Calculated properties

crystal  case  functional  remark  Hf 4f7/2 CLS relative to the substrate component [eV]
bare, unpassivated (001) surface of the monoclinic polymorph of HfO2  surface Hf atom (bonded to 4 O, and to 2 Cl of the adsorbate; 0.8 Å below the adsorbate-free surface's top heavy atom) beside intact adsorbed HfCl4, areal coverage of 0.95 per square nanometer  HSE06 ΔSCF on r2SCAN+rVV10 geometries  its lab check passed, but had no case like this; the surface is metastable, as it has a lower form; partly dissociated, with a bond stretched by over 18%; a bond of the surface opens; less sure for a transition metal in a compound  0.31